formula; system; method; result
germanium-doped rocksalt Al0.67Sc0.33N, dopant site fraction 12.5%, compensating cation-vacancy site fraction 4.17%; relaxed lattice parameters and positions (zero stress), one Al24Sc16Ge6N48 SQS, no configurational averaging; r²SCAN+rVV10; "Bader charge of Al (average) 2.52 e; Bader charge of Sc (average) 1.90 e; Bader charge of Ge (average) 2.06 e; Bader charge of N (average) -2.15 e"
silicon-doped rocksalt Al0.67Sc0.33N, dopant site fraction 6.25%, compensating cation-vacancy site fraction 2.08%; relaxed lattice parameters and positions (zero stress), one Al28Sc16Si3N48 SQS, no configurational averaging; r²SCAN+rVV10; "Bader charge of Al (average) 2.52 e; Bader charge of Sc (average) 1.89 e; Bader charge of Si (average) 3.09 e; Bader charge of N (average) -2.30 e"